Simulation summary

monoclinic TiV₂Ag₂S₆ (No. 12) by OFR2 -> D(E) averaged from about 0.4 eV below to about 0.4 eV above E_F 0.503 states/eV per atom
tetragonal AlSb (No. 136) by HSE -> computed lowest direct bandgap 1.577 eV; vs expt.: AlSb (phase not stated): smallest direct gap 2.2 eV (77 K)
orthorhombic AgSr₂ (No. 62), (001) slab, 11.1 Å thick film by r2SCAN+SOC -> D(E) averaged from about 0.2 eV below to about 0.2 eV above E_F 0.684 states/eV per atom
monoclinic Ga₄In₂Te₃S₃ (No. 8), sheet, layer count 2 by HSE06+D3(BJ) (remark: doubtful) -> ionisation energy 6.1 eV
Na3Sn2F6Cl (R-3c), Bi substituting for Sn, 1 in 4 by r²SCAN -> length of lattice vector a 5.687 angstrom, c 42.24 angstrom, average of the 3 shortest interatomic distances from the doping site 2.214 angstrom, volume change per atom -1.835 %
monoclinic AlPt₅ (No. 12), (100) slab, 11.5 Å thick film by HSE (remark: doubtful: it includes the strain energy of another functional's geometry) -> surface energy γ 1.6 J m⁻²
tetragonal NiCuK₂F₆ (No. 139) by vdW-DF -> computed energy of the lowest unoccupied state relative to the highest occupied state 0.000 eV
orthorhombic AlTi (No. 51), (010) slab, 13.5 Å thick film by GGA-PBEsol -> electron work function 4.0 eV
trigonal SnRhLa (No. 157), Bi(Sn), 1 out of 9 by r²SCAN -> D(E) averaged from about 0.4 eV below to about 0.4 eV above E_F 0.576 states/eV per atom
orthorhombic In₆TiSc₅ (No. 71), (001) slab, 6.6 Å thick film by PBEsol+DMFT -> largest long-lived d-shell local moment in the paramagnetic state 1.198 Bohr magnetons, instantaneous d-shell moment (maximum over sites) 1.903 Bohr magnetons
fluorite-type HgF₂, (110) slab, 21.5 Å thick film by HSE -> surface energy γ 0.4 J m⁻²
tetragonal IrY₄Mg₃ (No. 123), Va(Ir)[0], 32 atoms/cell by GGA-PBEsol -> D(E) averaged from about 0.4 eV below to about 0.4 eV above E_F 0.904 states/eV per atom
tetragonal Pt₉HfSc₂ (No. 123), Hf(Sc)[0], 24 atoms/cell by r²SCAN -> D(E) averaged from about 0.4 eV below to about 0.4 eV above E_F 0.436 states/eV per atom
triclinic Ni₈Pt₂Fe₅Mn (No. 1) by GGA-PBEsol -> total magnetic moment per atom 1.4 Bohr magnetons per atom
monoclinic In₂Ag₂AuPd₂ (No. 12) by MACE-MPA-0 (machine-learned potential) -> VRH shear modulus G 21.04 GPa, VRH Young's modulus 58.30 GPa, ν_VRH 0.385, longitudinal sound speed in the polycrystalline material 3.195 km s⁻¹, transverse acoustic velocity v_T in polycrystalline form 1.380 km s⁻¹, elastic-constant Debye temperature T_D 176.0 K
tetragonal PuOF (No. 129), (100) slab, 3.9 Å thick film by GGA-PBEsol -> surface energy γ 0.8 J m⁻²
cubic CuAg₂Mg (No. 225), (110) slab, 11.1 Å thick film by GGA-PBEsol -> computed E_gap 0.0 eV
monoclinic SnK₂I₆ (No. 14) by r²SCAN -> volume 43 Å3/atom
tetragonal AgCuNaPS₄ (No. 82) by GGA-PBEsol -> electron effective mass 0.24 m₀
Heusler GaMnCo₂, Si(Mn), 1 out of 8 by PBEsol+DMFT -> largest long-lived d-shell local moment in the paramagnetic state 3.357 Bohr magnetons, instantaneous d-shell moment (maximum over sites) 3.554 Bohr magnetons
UAsS (P4/nmm), neutral S vacancy, 24-atom cell, from the pure elements by SevenNet-0 (machine-learned potential) -> formation energy 3.8 eV
GaMo₂C, (10-10) film, around 8 angstroms thick, outermost gallium swapped out for indium by HSE -> computed E_gap 0.0 eV
InSnVBr6 (P312) by PBEsol+DMFT -> largest long-lived d-shell local moment in the paramagnetic state 2.657 Bohr magnetons, instantaneous d-shell moment (maximum over sites) 2.874 Bohr magnetons
BaBiO3 (P-1) by HSE03 -> D(E) averaged from about 0.4 eV below to about 0.4 eV above E_F 0.007 states/eV per atom